Crystal, Method, Result
LaTe(100)/MgSiN₂(010) stack, r2SCAN+rVV10, closest atomic contact across the interface 2.36 angstrom; interface dipole (ID) -0.30 eV
tetragonal PbTiO₃(100)/KGa₃(110) stack, r2SCAN+rVV10, work of interfacial separation 0.92 J/m²; closest atomic contact across the interface 2.02 angstrom; interface dipole (ID) 0.66 eV
Co₂FeAl(110)/Pd₃Sn(110) stack, r2SCAN+rVV10, work of interfacial separation 3.72 J/m²; closest atomic contact across the interface 2.48 angstrom; contact potential difference Φ(Co₂FeAl) − Φ(Pd₃Sn) 0.53 eV
PaAs₂(101)/InS(010) stack, r2SCAN+rVV10, closest atomic contact across the interface 2.56 angstrom; interface dipole (ID) -0.74 eV